Within transition-state theory on r2SCAN+rVV10, the etch step (*Si)2(*SiH)SiF + HF(g) → (*Si)2SiF2 + *SiH2 (HF breaking the Si-Si dimer bond; biaxially strained by -2%) on silicon (100)-(2×1) with a single hydrogen on each dimer atom (1.14 nm² surface cell) (remark: this method missed its lab check on barriers) is found to have a log10 of the rate of crossing the barrier in s⁻¹ (from the gas at 1 Torr, per free site, 25 °C) of -14.6, a log10 of the rate of crossing the barrier in s⁻¹ (from the gas at 1 Torr, per free site, 250 °C) of -7.0, a log10 of the rate of crossing the barrier in s⁻¹ (from the gas at 1 Torr, per free site, 600 °C) of -2.8, a log10 of the rate constant of crossing the barrier in s⁻¹ (from the adsorbed state, 25 °C) of -10.8, a log10 of the rate constant of crossing the barrier in s⁻¹ (from the adsorbed state, 250 °C) of -0.8 and a log10 of the rate constant of crossing the barrier in s⁻¹ (from the adsorbed state, 600 °C) of 4.5. The etch step (*O)3Si(CH3) + HCl(g) → (*O)2SiCl(CH3) + *OH (HCl breaking the Si-O back bond) on amorphous SiO2 with a surface Si-CH3 density of 4.1 nm⁻² (at the silicon atom originally bound to oxygen at 1.61, 1.64 and 1.66 Å and to carbon at 1.84 Å, with the 1.66 Å bond being cleaved, 1.45 nm² slab model) was studied in transition-state theory on r2SCAN+rVV10 (remark: this method missed its lab check on barriers; may include the release of crowding strain; one patch of a glass that a learned potential made; one site of one small amorphous model), where its log10 of the rate of crossing the barrier in s⁻¹ (from the gas at 1 Torr, per free site, 25 °C) equals -16.6, its log10 of the rate of crossing the barrier in s⁻¹ (from the gas at 1 Torr, per free site, 250 °C) equals -8.5, its log10 of the rate of crossing the barrier in s⁻¹ (from the gas at 1 Torr, per free site, 600 °C) equals -4.2, its log10 of the rate constant of crossing the barrier in s⁻¹ (from the adsorbed state, 25 °C) equals -13.0, its log10 of the rate constant of crossing the barrier in s⁻¹ (from the adsorbed state, 250 °C) equals -2.5 and its log10 of the rate constant of crossing the barrier in s⁻¹ (from the adsorbed state, 600 °C) equals 3.0.